Calculated properties

GFN1-xTB (tight binding) gives orthorhombic Si₃C₂Ge (space group Pmn2₁) a D(E) averaged from about 0.4 eV below to about 0.4 eV above EF of 0.123 states/eV per atom. GGA-PBEsol gives a neutral Cu-on-Hf antisite in HfCuAl2 (space group P4/mmm) (32-atom cell) a D(E) averaged from about 0.4 eV below to about 0.4 eV above EF of 0.385 states/eV per atom. LDA gives the point defect In_Al in tetragonal AgZn₂AlTe₄ (space group I-42m) (sublattice concentration 1/4) (remark: doubtful: it includes the strain energy of another functional's geometry) a substitutional energy of 0.4 eV. TM predicts that the point defect Hg_Se[0] in tetragonal Na₂HgSe₂ (space group I4/mmm) (periodic cell with 25 atoms) has a calculated largest energy gap near the Fermi level of 0.812 eV and a calculated gap between the highest occupied and lowest unoccupied levels of 0.812 eV. LDA gives tetragonal FePt₂ (001) (space group I4₁/amd) (5.7 Å thick film) (remark: doubtful: it includes the strain energy of another functional's geometry) a surface energy of 3.1 J/m2. BEEF-vdW predicts that the point defect Y_La (site 1 of 2) in monoclinic La₆Sb₅Se (space group C2/m) (sublattice concentration 1/18) has a D(E) averaged from about 0.4 eV below to about 0.4 eV above EF of 0.297 states/eV per atom. HSE predicts that β2-Na₂ThF₆ (10-10) (10.4 Å thick film) has a calculated band gap of 8.6 eV. HISS predicts that tetragonal La₄SnPb₃O₄ (space group I4mm) has an average volume per atom of 24 Å3/atom. MACE-MPA-0+D3(BJ) (machine-learned potential) predicts that rhombohedral WS₂ has a bulk modulus K of 60 GPa. Measurements on WS2 (P63/mmc) find a bulk modulus of 61 GPa. LDA gives a slab cut parallel to the (100) plane of CuAl₈ (~8 Å thick ({110} of the parent cubic lattice)) a D(E) averaged from about 0.2 eV below to about 0.2 eV above EF of 0.355 states/eV per atom. WC gives monoclinic MgP₄ (space group P2₁/c) a strong optical absorption onset E_onset at 10 μm⁻¹ of 2.096 eV, a R(589 nm) of 36.28 %, an optical constant n at 589 nm of 3.968, a 589 nm extinction coefficient of 0.476, an optical constant n at 193 nm of 1.693 and a 193 nm extinction coefficient of 2.841. r²SCAN predicts that tetragonal TiMoVO₆ (space group P4₂nm) has an average volume per atom of 10 Å3/atom. GGA-PBEsol gives the point defect Cu_In in rhombohedral AgInSe₂ (space group R-3m) (sublattice concentration 1/7) a calculated gap between the highest occupied and lowest unoccupied levels of 0.000 eV. GGA-PBEsol gives monoclinic Ir₂Pt₆GeSi₇ (space group Pm) a D(E) averaged from about 0.4 eV below to about 0.4 eV above EF of 0.209 states/eV per atom. HSE gives trigonal Pt₂Si (space group P31m) a D(E) averaged from about 0.4 eV below to about 0.4 eV above EF of 0.140 states/eV per atom. r2SCAN+D3(BJ) gives monoclinic In₂Sb₄S₈ClF (space group Cm) an average nearest-neighbor distance around F (CN = 2) of 2.271 angstrom and an average nearest-neighbor distance around Cl (CN = 2) of 2.687 angstrom.